When the recoil ejection of HfCl from the surface of amorphous HfO2 slab, bare before O was replaced by 2 Cl at 2.5 per nm² (HfCl (bridging ligands included) given a 19.79 eV kick normal to and out of the surface, 3 Hf-O, 3 Hf-Cl and 1 Cl-Hf bonds to the surface, Hf lying 3.63 Å below the top atom, 1.19 nm² lateral cell, 0 K, one MD run, desorbing fragment = kicked atoms with retained ligands, minus any that broke loose) is calculated with r²SCAN molecular dynamics (remark: may be off, as the trajectory didn't conserve energy well; a learned potential made the glass), the upward displacement of the departing fragment at t = 13.94 fs is 0.57 Å, the upward displacement of the departing fragment at t = 25.82 fs is 1.01 Å, the upward displacement of the departing fragment at t = 40.99 fs is 1.51 Å, the upward displacement of the departing fragment at t = 58.67 fs is 2.01 Å, the upward displacement of the departing fragment at t = 79.24 fs is 2.52 Å and the upward displacement of the departing fragment at t = 103.26 fs is 3.03 Å.
We ran r²SCAN molecular dynamics on the recoil ejection of GaF from the surface of amorphous InGaZnO4 slab, bare before O was replaced by 2 F at 0.9 per nm² (kick along the outward normal to the group GaF as a whole with ligands that it shared with its neighbours, which has 3 Ga-O, 1 Ga-F and 1 F-In bonds to the surface and whose Ga lies 1.48 Å below the highest atom, 1.16 nm² cell at 0 K, one trajectory after a recoil of 17.18 eV, the departing fragment being the kicked atoms with any ligands that hung on them, less any that have broken away) (remark: a learned potential made the glass) and found that its upward displacement of the departing fragment at t = 82.48 fs is 3.52 Å, its upward displacement of the departing fragment at t = 103.62 fs is 4.03 Å, its upward displacement of the departing fragment at t = 126.56 fs is 4.52 Å, its upward displacement of the departing fragment at t = 158.11 fs is 5.05 Å, its upward displacement of the departing fragment at t = 191.11 fs is 5.53 Å and its upward displacement of the departing fragment at t = 224.11 fs is 6.02 Å.
When the recoil ejection of WO2 from the surface of initially bare W(110), then modified (added O: 4.7 per nm²) (kick along the outward normal to the group WO2 as a whole with ligands that it shared with its neighbours, which has 10 W-W and 4 O-W bonds to the surface and whose W lies 1.15 Å below the highest atom, 0.85 nm² cell at 0 K, one trajectory after a recoil of 14.04 eV, the departing fragment being the kicked atoms with any ligands that hung on them, less any that have broken away) is calculated with r²SCAN molecular dynamics, the upward displacement of the departing fragment at t = 197.74 fs is 3.52 Å, the upward displacement of the departing fragment at t = 239.72 fs is 4.03 Å and the upward displacement of the departing fragment at t = 308.58 fs is 4.82 Å.
We ran r²SCAN molecular dynamics on the recoil ejection of Cu from the surface of (111) surface of copper, initially bare, with 27.3 hydrogen atoms added per square nanometer (kick along the outward normal to the Cu atom, which has 9 Cu-Cu and 4 Cu-H bonds to the surface and lies 0.98 Å below the highest atom, 0.66 nm² cell at 0 K, one trajectory after a recoil of 6.027 eV, the departing fragment being the kicked atoms with any ligands that hung on them, less any that have broken away) (remark: may be off, as the trajectory didn't conserve energy well) and found that its upward displacement of the departing fragment at t = 104.25 fs is 3.51 Å, its upward displacement of the departing fragment at t = 129.84 fs is 4.00 Å, its upward displacement of the departing fragment at t = 161.63 fs is 4.52 Å, its upward displacement of the departing fragment at t = 194.51 fs is 5.02 Å and its upward displacement of the departing fragment at t = 229.21 fs is 5.51 Å.
When the recoil ejection of Al from the surface of hydroxylated α-Al2O3(0001), with 15.3 bridging OH per nm² (kick along the outward normal to the Al atom, which has 6 Al-O bonds to the surface and lies 1.76 Å below the highest atom, 1.37 nm² cell at 0 K, one trajectory after a recoil of 8.111 eV, the departing fragment being the kicked atoms with any ligands that hung on them, less any that have broken away) is calculated with r²SCAN molecular dynamics (remark: may be off, as the trajectory didn't conserve energy well), the upward displacement of the departing fragment at t = 7.47 fs is 0.53 Å, the upward displacement of the departing fragment at t = 17.02 fs is 1.03 Å, the upward displacement of the departing fragment at t = 30.7 fs is 1.52 Å, the upward displacement of the departing fragment at t = 54.94 fs is 2.02 Å, the upward displacement of the departing fragment at t = 96.93 fs is 2.50 Å and the upward displacement of the departing fragment at t = 127.67 fs is 3.01 Å.
When the recoil ejection of MoH from the surface of initially bare Mo(110), then modified (added H: 14.3 per nm²) (kick along the outward normal to the group MoH as a whole with ligands that it shared with its neighbours, which has 10 Mo-Mo, 2 Mo-H and 2 H-Mo bonds to the surface and whose Mo lies 1.08 Å below the highest atom, 0.84 nm² cell at 0 K, one trajectory after a recoil of 8.426 eV, the departing fragment being the kicked atoms with any ligands that hung on them, less any that have broken away) is calculated with r²SCAN molecular dynamics, the upward displacement of the departing fragment at t = 13.99 fs is 0.56 Å, the upward displacement of the departing fragment at t = 27.19 fs is 1.03 Å, the upward displacement of the departing fragment at t = 42 fs is 1.50 Å, the upward displacement of the departing fragment at t = 60.69 fs is 2.04 Å, the upward displacement of the departing fragment at t = 80.46 fs is 2.50 Å and the upward displacement of the departing fragment at t = 109.06 fs is 3.03 Å.